Calculated properties

Calculations on the aqueous reaction H2O2 + TiF3(NH2) → NH3 + TiF3(OOH) (undissociated molecules at 1 mol/L in pure water, no explicit solvent) with DLPNO-CCSD(T)/CBS//B3LYP-D4 plus ωB97M-V/SMD solvation (remark: checked against only a few measurements) yield a Gibbs free energy change for the reaction at 25 °C of -53.4 kJ mol⁻¹.

Calculations on the reaction producing Sc(OH)2(NH2)(H2O) plus ScFCl2(H2O) from Sc(OH)2(NHScCl2(H2O))(H2O) and HF in aqueous medium (undissociated molecules at 1 mol/L in pure water, no explicit solvent) with DLPNO-CCSD(T)/CBS//B3LYP-D4 plus ωB97M-V/SMD solvation (remark: checked against only a few measurements; the continuum hydrates HF too weakly) yield a Gibbs free energy change for the reaction at 25 °C of -98.5 kJ mol⁻¹.

With LC-ωPBE-D3(BJ)/SMD//B3LYP-D4, we obtain for the aqueous reaction HF + H16Ge10 (SMILES [GeH2]1[GeH]2[GeH2][GeH]3[GeH2][GeH]1[GeH2][GeH]([GeH2]2)[GeH2]3) → H17FGe10 (SMILES [F][GeH]1[GeH2][GeH]2[GeH2][GeH]([GeH3])[GeH2][GeH]([GeH2]1)[GeH2]2) (undissociated molecules at 1 mol/L in pure water, no explicit solvent) (remark: checked against only a few measurements; the continuum hydrates HF too weakly) a Gibbs free energy change for the reaction at 25 °C of 18.9 kJ mol⁻¹.

Calculations on the aq. reaction forming Ga(OH)2(OOH)(H2O) plus Si(OH)4 from H2O2 plus Si(OH)3(OGa(OH)2(H2O)) (undissociated molecules at 1 mol/L in pure water, no explicit solvent) with ωB97M-V/C-PCM//B3LYP-D4 (remark: checked against only a few measurements) yield a Gibbs free energy change for the reaction at 25 °C of 28.0 kJ mol⁻¹.

With ωB97M-V/C-PCM//B3LYP-D4, we obtain for the aqueous reaction SiF3(AsH2) + H2O2 → SiF3(OAsH2) + H2O (undissociated molecules at 1 mol/L in pure water, no explicit solvent) (remark: checked against only a few measurements) a Gibbs free energy change for the reaction at 25 °C of -385.3 kJ mol⁻¹.

Calculations on the aqueous reaction H2O + H16GeSi9 (SMILES [SiH2]1[SiH]2[SiH2][SiH]3[SiH2][SiH]1[SiH2][GeH]([SiH2]2)[SiH2]3) → H18GeOSi9 (SMILES O[SiH2][SiH]1[SiH2][SiH]2[SiH2][GeH2][SiH2][SiH]([SiH2]1)[SiH2]2) (undissociated molecules at 1 mol/L in pure water, no explicit solvent) with r2SCAN-D4/SMD//B3LYP-D4 (remark: checked against only a few measurements) yield a Gibbs free energy change for the reaction at 25 °C of -9.9 kJ mol⁻¹.